At the PBEsol level, TlTeS (Cmcm) (at 4.5 GPa) (remark: without LO-TO splitting) shows a highest-frequency Γ mode without LO–TO splitting of 230 cm⁻¹.